Compound & Space group & Case & Method & Result \\
\hline
Sr$_4$Ag(010) & Fdd2 & 3.8 Å film & r²SCAN & work function φ 2.59 eV \\
Ca4ZnAl & P4/mmm & - & HSE & calculated electronic band gap 0.00 eV \\
TaMoN2 & P-3m1 & - & GGA-PBEsol & average DOS within approximately ±0.2 eV of the Fermi level 0.383 states/eV per atom; ⟨v$_F$⟩ 6.279 10⁵ m/s \\
SrAuSi & P-6m2 & Sn substituting for Si, 1 in 8 & r²SCAN & lattice constant a 4.338 Å; unit-cell parameter c 4.614 Å; mean distance between the dopant and its 3 nearest neighbours 2.709 Å; volumetric strain based on volume per atom 1.964 % \\
Co$_2$Se$_3$ (cobalt(III) selenide) & R-3c & (0001) surface plane, 5.2 Å film & GGA-PBEsol & net magnetic moment μ 0.34 Bohr magnetons per atom \\
ZrNiSi & Imm2 & Hf substituting for Zr (site 1 of 2), 1 in 8 & r²SCAN+rVV10 & average DOS within approximately ±0.4 eV of the Fermi level 0.538 states/eV per atom \\
In$_2$Al$_3$GaP$_6$ & Cm & - & GFN1-xTB (tight binding) & atomic volume 23.6 A^3/atom \\
Hf$_2$In$_5$(100) & P4/mbm & 10.2 Å film & HSE & average DOS within approximately ±0.2 eV of the Fermi level 0.554 states/eV per atom \\
Mg$_3$BN$_3$ (magnesium boron nitride) & P4/mmm & - & PBEsol0 & calculated max. energy gap near E$_F$ 1.863 eV; calculated gap between the highest occupied and lowest unoccupied levels 1.863 eV \\
FeCo$_3$(100) & I4/mmm & 7.0 Å film & DFT-LDA & calculated electronic band gap 0.00 eV \\
Sc$_2$Co$_3$RhSn$_2$ & Fmmm & - & HSE & formation energy -0.56 eV/atom \\
NbW2Mo3 & Cmmm & (010) surface, 9.5 Å film & HSE & calculated electronic band gap 0.00 eV \\